formula  system  method  remark  activation energy of permeation (per atom, from α-rhombohedral B) [eV]  activation energy of diffusion [eV]
excess boron atom in a-Ta2N  in one cell, at the highest saddle of the easiest endless path, with nearby atoms N 1.55, Ta 2.19, Ta 2.20, Ta 2.31, Ta 2.33, Ta 2.34, Ta 2.77 Å away, without zero-point energy  RPBE on rescaled r²SCAN geometries  not checked against measurements; an unconverged hop may be higher; for H in metallic glasses such barriers are mostly above the measured ones; a learned potential made the glass  1.53  2.54